Calculated properties

alpha-Al$_2$O$_3$ [R$\bar{3}$c], Mn on the Al site (MnAl), M$_{tot}$ = 4 μ_B at q = 0, M$_{tot}$ = 5 μ_B at q = -1 by r²SCAN (remark: this method missed its lab check) → (0/-1) thermodynamic transition level above the valence band edge 3.42 eV, (0/-1) thermodynamic transition level below the conduction band edge 3.73 eV